| crystal | system | theory | remark | result |
|---|---|---|---|---|
| amorphous SiO2 with 4.1 OH per nm² | reaction C2H3O2* + H2 → AcOH + H* at a full inhibitor layer of acetic acid (bound by AcOH + OH* → C2H3O2* + H2O; 3.4 per nm²), 1.45 nm² cell, gas at 10 Pa | transition-state theory on ωB97M-V//r2SCAN+rVV10 | r2SCAN+rVV10 missed its lab check on layers' densities and losses; one patch of a glass that a learned potential made; the loss may only thin the layer; the slab has a lower form | log10 of the net rate per site in s⁻¹, ignoring competing reactions (150 °C) -19.7; log10 of the net rate per site in s⁻¹, ignoring competing reactions (250 °C) -15.5; log10 of the net rate per site in s⁻¹, ignoring competing reactions (350 °C) -12.7; log10 of the net rate per site in s⁻¹, ignoring competing reactions (450 °C) -10.7 |
| bare Cu(111) | reaction HfI4 → HfI3* + I* at a full inhibitor layer of ethanol (bound by EtOH → C2H5O* + ½ H2; 4.7 per nm²), 1.48 nm² cell, gas at 10 Pa | transition-state theory on rev-vdW-DF2//r2SCAN+rVV10 | not checked against measurements; a product has no bond to the surface, and might desorb; from a constrained structure, not a true saddle; includes a rearrangement of the surface; the inhibitors move aside, over an unknown barrier; with estimated vibrations | log10 of the net rate per site in s⁻¹, ignoring competing reactions (150 °C) 4.0; log10 of the net rate per site in s⁻¹, ignoring competing reactions (250 °C) 3.9; log10 of the net rate per site in s⁻¹, ignoring competing reactions (350 °C) 3.8 |
| clean Pt(111) surface | reaction MoO2Cl2 → MoO2Cl* + Cl* at a full inhibitor layer of acetylacetone (enol) (bound by Hacac → C5H7O2* + ½ H2; 2.4 per nm²), less one molecule per cell,, 1.67 nm² cell, gas at 10 Pa | transition-state theory on optB88-vdW//r2SCAN+rVV10 | not checked against measurements; the product can fall back, so it assumes a further step that takes 1 s; with estimated vibrations | log10 of the net rate per site in s⁻¹, ignoring competing reactions (250 °C) 0.1; log10 of the net rate per site in s⁻¹, ignoring competing reactions (400 °C) -1.7; log10 of the net rate per site in s⁻¹, ignoring competing reactions (550 °C) -3.7 |
| dimerized (100) face of Si₀.₅Ge₀.₅ (2×1 reconstruction, every dimer atom singly H-terminated) | reaction Ge-H* + Ge2H6 → Ge-GeH3* + GeH4, 1.22 nm² cell, gas at 10 Pa | transition-state theory on ωB97M-V//r2SCAN+rVV10 | r2SCAN+rVV10 missed its lab check on sticking probabilities; one random arrangement of the alloy; with estimated vibrations | log10 of the net rate per site in s⁻¹, ignoring competing reactions (150 °C) -26.2; log10 of the net rate per site in s⁻¹, ignoring competing reactions (250 °C) -21.0; log10 of the net rate per site in s⁻¹, ignoring competing reactions (350 °C) -17.6; log10 of the net rate per site in s⁻¹, ignoring competing reactions (450 °C) -15.0 |
| (0001)-oriented 4H-SiC whose topmost Si atoms each carry one OH | reaction O-H* + MoOCl4 → O-MoCl4(OH)*, 0.98 nm² cell, gas at 10 Pa | transition-state theory on rev-vdW-DF2//r2SCAN+rVV10 | this method missed its lab check on sticking probabilities; a lower path may exist; an electron probably moves on adsorption; on the hexagonally stacked one of this polytype's two terraces; the product can fall back, so it assumes a further step that takes 1 s; with estimated vibrations | log10 of the net rate per site in s⁻¹, ignoring competing reactions (150 °C) -23.1; log10 of the net rate per site in s⁻¹, ignoring competing reactions (250 °C) -21.5; log10 of the net rate per site in s⁻¹, ignoring competing reactions (350 °C) -20.4; log10 of the net rate per site in s⁻¹, ignoring competing reactions (450 °C) -19.6 |
| bare Ru(0001) | reaction RuO4 → RuO3* + O* at a full inhibitor layer of trimethoxy(propyl)silane (bound by Si(nPr)(OMe)3 → SiC6H15O3* + ½ H2; 1.9 per nm²), 1.57 nm² cell, gas at 10 Pa | transition-state theory on optB88-vdW//r2SCAN+rVV10 | not checked against measurements; a structure isn't fully relaxed; from a constrained structure, not a true saddle; its electronic state is in doubt; with estimated vibrations | log10 of the net rate per site in s⁻¹, ignoring competing reactions (150 °C) 4.3; log10 of the net rate per site in s⁻¹, ignoring competing reactions (250 °C) 4.3; log10 of the net rate per site in s⁻¹, ignoring competing reactions (350 °C) 4.2 |
| wurtzite CoO(0001) with 5.7 bridging OH per nm² (a model of native cobalt oxide) | reaction Ru(tmm)(CO)3 → Ru(tmm)(CO)2* + CO (Ru(tmm)(CO)3 = tricarbonyl(trimethylenemethane)ruthenium) at a full inhibitor layer of acetic acid (bound by AcOH + OH* → C2H3O2* + H2O; 5.7 per nm²), 1.40 nm² cell, gas at 10 Pa | transition-state theory on rev-vdW-DF2//r2SCAN+rVV10 | not checked against measurements; from a constrained structure, not a true saddle; the final products' energy is unknown; this method nearly closes the oxide's gap; with estimated vibrations | log10 of the net rate per site in s⁻¹, ignoring competing reactions (150 °C) -61.5; log10 of the net rate per site in s⁻¹, ignoring competing reactions (250 °C) -49.9; log10 of the net rate per site in s⁻¹, ignoring competing reactions (350 °C) -41.9 |
| amorphous Si₃N₄ with 4.3×10¹⁴ cm⁻² NH₂ and 4.3×10¹⁴ cm⁻² NH | reaction N-H* + Si3H8 → N-SiH(SiH3)2* + H2, 1.16 nm² cell, gas at 10 Pa | transition-state theory on HSE06-D3(BJ)//r2SCAN+rVV10 | r2SCAN+rVV10 missed its lab check on sticking probabilities; a higher saddle may lie on the way; a lower path may exist; its edge-sharing tetrahedra may be unusually reactive; one patch of a glass that a learned potential made; the slab has a lower form; with estimated vibrations | log10 of the net rate per site in s⁻¹, ignoring competing reactions (150 °C) -8.7; log10 of the net rate per site in s⁻¹, ignoring competing reactions (250 °C) -7.4; log10 of the net rate per site in s⁻¹, ignoring competing reactions (350 °C) -6.5; log10 of the net rate per site in s⁻¹, ignoring competing reactions (450 °C) -5.8 |
| a-Al₂O₃ (7.2 OH/nm²) | reaction O-H* + Mo(PhEt)2 → O-Mo(PhEt)(PhEt·H)* (Mo(PhEt)2 = bis(ethylbenzene)molybdenum) at a full inhibitor layer of ethanol (bound by EtOH + OH* → C2H5O* + H2O; 5.4 per nm²), less one molecule per cell,, 1.11 nm² cell, gas at 10 Pa | transition-state theory on rev-vdW-DF2//r2SCAN+rVV10 | not checked against measurements; a spectator ligand has slipped on or left its metal; an unconfirmed saddle; crowded by its periodic images; one patch of a glass that a learned potential made; the product can fall back, so it assumes a further step that takes 1 s; the slab has a lower form; with estimated vibrations | log10 of the net rate per site in s⁻¹, ignoring competing reactions (150 °C) -37.2; log10 of the net rate per site in s⁻¹, ignoring competing reactions (250 °C) -33.2; log10 of the net rate per site in s⁻¹, ignoring competing reactions (350 °C) -30.5 |
| bare Mo(110) | reaction MoO2Cl2 → MoO2Cl* + Cl* at a full inhibitor layer of pyrrole (bound by pyrrole → C4H4N* + ½ H2; 4.6 per nm²), 1.54 nm² cell, gas at 10 Pa | transition-state theory on optB88-vdW//r2SCAN+rVV10 | not checked against measurements; from a constrained structure, not a true saddle; other bonds change too; the adsorbed precursor is ionized, so this holds only at about one per cell; the inhibitors move aside, over an unknown barrier; the product can fall back, so it assumes a further step that takes 1 s; the top may be a constrained point on the way into the layer; with estimated vibrations | log10 of the net rate per site in s⁻¹, ignoring competing reactions (250 °C) -2.7; log10 of the net rate per site in s⁻¹, ignoring competing reactions (400 °C) -5.3; log10 of the net rate per site in s⁻¹, ignoring competing reactions (550 °C) -6.9 |
| 2×1-reconstructed Si(100) with both atoms of each dimer terminated by one H apiece | reaction HfCp2Me2 → Hf(C5H5)2Me* + Me* (opening one of the surface's Si-Si bonds; HfCp2Me2 = bis(cyclopentadienyl)dimethylhafnium), 1.18 nm² cell, gas at 10 Pa | transition-state theory on optB88-vdW//r2SCAN+rVV10 | r2SCAN+rVV10 missed its lab check on sticking probabilities; a lower path may exist; with estimated vibrations | log10 of the net rate per site in s⁻¹, ignoring competing reactions (150 °C) -20.0; log10 of the net rate per site in s⁻¹, ignoring competing reactions (250 °C) -16.7; log10 of the net rate per site in s⁻¹, ignoring competing reactions (350 °C) -14.3; log10 of the net rate per site in s⁻¹, ignoring competing reactions (450 °C) -12.7 |
| a-HfO₂ (6.7 OH/nm²) | reaction [C4H9S]* + HfCl4 → Cl* + [C4H9S]HfCl3 at a full inhibitor layer of butanethiol (bound by BuSH + OH* → C4H9S* + H2O; 3.3 per nm²), less one molecule per cell,, 1.19 nm² cell, gas at 10 Pa | transition-state theory on optB88-vdW//r2SCAN+rVV10 | not checked against measurements; from a constrained structure, not a true saddle; one patch of a glass that a learned potential made; the constraint may raise the top; the separated products may be too high; with estimated vibrations | log10 of the net rate per site in s⁻¹, ignoring competing reactions (150 °C) -8.8; log10 of the net rate per site in s⁻¹, ignoring competing reactions (250 °C) -3.4; log10 of the net rate per site in s⁻¹, ignoring competing reactions (350 °C) 0.2 |
| Cu2O(100) with 5.6 bridging OH per nm² (a model of copper's native oxide) | reaction O-H* + RuCpEt(CO)2 → O-Ru(C5H5)(CO)2* + C2H6 (RuCpEt(CO)2 = dicarbonyl(cyclopentadienyl)(ethyl)ruthenium), 1.43 nm² cell, gas at 10 Pa | transition-state theory on rev-vdW-DF2//r2SCAN+rVV10 | this method missed its lab check on sticking probabilities; with estimated vibrations | log10 of the net rate per site in s⁻¹, ignoring competing reactions (150 °C) -14.1; log10 of the net rate per site in s⁻¹, ignoring competing reactions (250 °C) -11.8; log10 of the net rate per site in s⁻¹, ignoring competing reactions (350 °C) -10.2; log10 of the net rate per site in s⁻¹, ignoring competing reactions (450 °C) -9.0 |
| hydroxylated m-ZrO₂(1̄11) with 4.5 bridging OH/nm² | reaction OH* + EtOH → OEt* + H2O (EtOH = ethanol), 1.33 nm² cell, gas at 10 Pa | transition-state theory on rev-vdW-DF2//r2SCAN+rVV10 | this method missed its lab check on sticking probabilities; an upper limit; includes a rearrangement of the surface; no saddle was found | log10 of the net rate per site in s⁻¹, ignoring competing reactions (150 °C) 4.5; log10 of the net rate per site in s⁻¹, ignoring competing reactions (250 °C) 4.5; log10 of the net rate per site in s⁻¹, ignoring competing reactions (350 °C) 4.4; log10 of the net rate per site in s⁻¹, ignoring competing reactions (450 °C) 4.4 |
| amorphous MoO₃ with an OH density of 4.1 nm⁻², as a model of native Mo oxide | reaction Hf(NMe2)4 → Hf(NMe2)3* + NMe2* (Hf(NMe2)4 = tetrakis(dimethylamido)hafnium), 1.46 nm² cell, gas at 10 Pa | transition-state theory on rev-vdW-DF2//r2SCAN+rVV10 | this method missed its lab check on sticking probabilities; a structure isn't fully relaxed; an electron probably moves on adsorption; crowded by its periodic images; from a constrained structure, not a true saddle; its electronic state is in doubt; one patch of a glass that a learned potential made; with estimated vibrations | log10 of the net rate per site in s⁻¹, ignoring competing reactions (150 °C) 3.6; log10 of the net rate per site in s⁻¹, ignoring competing reactions (250 °C) 4.1; log10 of the net rate per site in s⁻¹, ignoring competing reactions (350 °C) 3.7; log10 of the net rate per site in s⁻¹, ignoring competing reactions (450 °C) 2.2 |
| a-WO₃ surface (4.1 OH nm⁻²) representing the native oxide of tungsten | reaction O-H* + Si(nPr)(OMe)3 → O-Si(nPr)(OMe)2* + MeOH (Si(nPr)(OMe)3 = trimethoxy(propyl)silane), 1.46 nm² cell, gas at 10 Pa | transition-state theory on HSE06-D3(BJ)//r2SCAN+rVV10 | r2SCAN+rVV10 missed its lab check on sticking probabilities; a higher saddle may lie on the way; an upper limit; no saddle was found; one patch of a glass that a learned potential made | log10 of the net rate per site in s⁻¹, ignoring competing reactions (150 °C) 4.3; log10 of the net rate per site in s⁻¹, ignoring competing reactions (250 °C) 4.3; log10 of the net rate per site in s⁻¹, ignoring competing reactions (350 °C) 4.2; log10 of the net rate per site in s⁻¹, ignoring competing reactions (450 °C) 4.2 |
| bare Ta(110) | reaction MoOCl4 → MoCl4* + O*, 1.23 nm² cell, gas at 10 Pa | transition-state theory on rev-vdW-DF2//r2SCAN+rVV10 | this method missed its lab check on sticking probabilities; a higher saddle may lie on the way; a lower, reacted state exists; with estimated vibrations | log10 of the net rate per site in s⁻¹, ignoring competing reactions (150 °C) 4.2; log10 of the net rate per site in s⁻¹, ignoring competing reactions (250 °C) 4.2; log10 of the net rate per site in s⁻¹, ignoring competing reactions (350 °C) 4.1; log10 of the net rate per site in s⁻¹, ignoring competing reactions (450 °C) 4.1 |
| a-TiO₂ (4.1 OH/nm²) | reaction C5H7O2* + H* → Hacac at a full inhibitor layer of acetylacetone (enol) (bound by Hacac + OH* → C5H7O2* + H2O; 2.0 per nm²), 1.46 nm² cell | transition-state theory on optB88-vdW//r2SCAN+rVV10 | r2SCAN+rVV10 missed its lab check on layers' densities and losses; a higher saddle may lie on the way; one patch of a glass that a learned potential made; the loss may only thin the layer | log10 of the net rate per site in s⁻¹, ignoring competing reactions (150 °C) -1.7; log10 of the net rate per site in s⁻¹, ignoring competing reactions (250 °C) 2.1; log10 of the net rate per site in s⁻¹, ignoring competing reactions (350 °C) 4.7; log10 of the net rate per site in s⁻¹, ignoring competing reactions (450 °C) 6.6 |
| clean (100) surface of TiN | reaction RuCp2 → C10H9Ru* + H* (by C-H scission, with the H going to the surface's N; RuCp2 = bis(cyclopentadienyl)ruthenium) at a full inhibitor layer of acetic acid (bound by AcOH → C2H3O2* + ½ H2; 5.6 per nm²), less one molecule per cell,, 1.78 nm² cell, gas at 10 Pa | transition-state theory on rev-vdW-DF2//r2SCAN+rVV10 | not checked against measurements; the product can fall back, so it assumes a further step that takes 1 s; with estimated vibrations | log10 of the net rate per site in s⁻¹, ignoring competing reactions (150 °C) -21.1; log10 of the net rate per site in s⁻¹, ignoring competing reactions (250 °C) -19.4; log10 of the net rate per site in s⁻¹, ignoring competing reactions (350 °C) -18.2 |
| clean Co(0001) surface | reaction MoO2Cl2 → MoO2Cl* + Cl* at a full inhibitor layer of acetylacetone (enol) (bound by Hacac → C5H7O2* + ½ H2; 2.7 per nm²), 1.47 nm² cell, gas at 10 Pa | transition-state theory on rev-vdW-DF2//r2SCAN+rVV10 | not checked against measurements; from a constrained structure, not a true saddle; the adsorbed precursor is ionized, so this holds only at about one per cell; the product can fall back, so it assumes a further step that takes 1 s; the top may be a constrained point on the way into the layer; with estimated vibrations | log10 of the net rate per site in s⁻¹, ignoring competing reactions (250 °C) -9.7; log10 of the net rate per site in s⁻¹, ignoring competing reactions (400 °C) -10.5; log10 of the net rate per site in s⁻¹, ignoring competing reactions (550 °C) -11.0 |
| clean W(110) surface | reaction Ru(EtCp)2 → C14H17Ru* + H* (by C-H scission; Ru(EtCp)2 = bis(ethylcyclopentadienyl)ruthenium) at a full inhibitor layer of acetic acid (bound by AcOH → C2H3O2* + ½ H2; 7.4 per nm²), less one molecule per cell,, 1.48 nm² cell, gas at 10 Pa | transition-state theory on rev-vdW-DF2//r2SCAN+rVV10 | not checked against measurements; assumes that the H is carried off; with estimated vibrations | log10 of the net rate per site in s⁻¹, ignoring competing reactions (150 °C) -17.1; log10 of the net rate per site in s⁻¹, ignoring competing reactions (250 °C) -14.2; log10 of the net rate per site in s⁻¹, ignoring competing reactions (350 °C) -12.2 |
| AlN(0001) surface terminated by NH₂ on three quarters of the top Al and by NH₃ on the remaining quarter | reaction N-H* + Mo(NtBu)2(NMe2)2 → N-Mo(NtBu)2(NMe2)* + HNMe2 (Mo(NtBu)2(NMe2)2 = bis(tert-butylimido)bis(dimethylamido)molybdenum), 1.00 nm² cell, gas at 10 Pa | transition-state theory on rev-vdW-DF2//r2SCAN+rVV10 | this method missed its lab check on sticking probabilities; a lower path may exist; crowded by its periodic images; the polar slab has an unscreened field | log10 of the net rate per site in s⁻¹, ignoring competing reactions (150 °C) -12.5; log10 of the net rate per site in s⁻¹, ignoring competing reactions (250 °C) -11.2; log10 of the net rate per site in s⁻¹, ignoring competing reactions (350 °C) -10.3; log10 of the net rate per site in s⁻¹, ignoring competing reactions (450 °C) -9.6 |